Simulation summary

r2SCAN+rVV10 predicts that the etch step (*Si)(*SiH)2SiH + HF(g) + H2O(g) → (*SiH)2SiHF + *SiH + H2O(g) (HF breaking the Si-Si back bond, with H2O as the proton's relay) on H-covered Si(110) with one adatom bound to each topmost Si (simulation cell of 1.25 nm²) has a length of the new Si-F bond in the product of 1.62 Å and a length of the new Si-H bond in the product of 1.49 Å. r2SCAN+rVV10 gives the etch step (*O)3Si(OH) + COF2(g) → (*O)3SiF + COF(OH)(g) (COF2 replacing OH) on a-SiO₂ with 4.1 OH/nm² (Si site with initial Si–O bond lengths of 1.59, 1.61, 1.64 and 1.65 Å, cell area 1.45 nm²) (remark: one patch of a glass that a learned potential made; one site of one small amorphous model; the surface is metastable, as it has a lower form) a length of the new Si-F bond in the product of 1.58 Å. r2SCAN+rVV10 gives the etch step (*N)3Si(NH2) + HF(g) → (*N)3SiF + NH3(g) (HF replacing NH2, with a neighbouring group of the surface as the proton's relay) on amorphous Si₃N₄ surface terminated with 4.3 NH₂ and 4.3 NH per nm² (at the Si atom initially coordinated to four N atoms at 1.72, 1.75, 1.77 and 1.77 Å, breaking the 1.72 Å bond, 1.16 nm² supercell) (remark: its edge-sharing tetrahedra may be unusually reactive; one patch of a glass that a learned potential made; one site of one small amorphous model; the surface is metastable, as it has a lower form) a length of the new Si-F bond in the product of 1.61 Å and a length of the new N-H bond in the product of 1.01 Å. r2SCAN+rVV10 gives the etch step (*Ge)(*Si)SiF2 + F(g) → (*Si)SiF3 + *Ge• (F• breaking the Si-Ge back bond, from the Si side; once the site has reacted with 1 F2) on Si0.5Ge0.5(100)-(2×1), with one F on each dimer atom (at a site where one Si atom starts bonded to F at 1.59, F at 1.59, Si at 2.34, Ge at 2.38 Å, 1.22 nm² cell) (remark: its electronic state is in doubt; one random arrangement of the alloy) a length of the new Si-F bond in the product of 1.59 Å.